Simulation summary

Task: estimate the r2SCAN+rVV10 result for Ni$_2$La$_2$Te$_5$ (C2, No. 5).
Answer: ΔH$_f$ -1.00 eV atom⁻¹

Task: estimate the DFT-PBEsol result for a (103) slab of Th$_2$Cr$_2$LaN$_6$ (I4/mmm, No. 139).
Answer: workfunction 3.19 eV

Task: estimate the DFT-r2SCAN result for a (201) slab of HfPbF$_6$ (Cmme, No. 67).
Answer: VBM depth below vacuum 8.59 eV

Task: estimate the DFT-r2SCAN result for SrGePN3 (C2/m).
Answer: computed VBM–CBM gap 0.00 eV

Q: What does r2SCAN+rVV10 give for Ir$_3$BSb (I4/mmm, No. 139)?
A: The cell volume per atom is 15.1 Å³/atom.

Q: What does DFT-HSE06 give for IrSrO$_4$ (P2$_1$/c, No. 14)?
A: The computed E$_g$^dir is 2.07 eV.

Task: estimate the r2SCAN+U result for FeCsO$_2$ (P2$_1$2$_1$2$_1$, No. 19).
Answer: ΔH$_f$ -1.78 eV atom⁻¹

Q: What does r2SCAN+rVV10 give for SnSrCs$_2$I$_6$ (P2$_1$/c, No. 14)?
A: The cell volume per atom is 45.1 Å³/atom.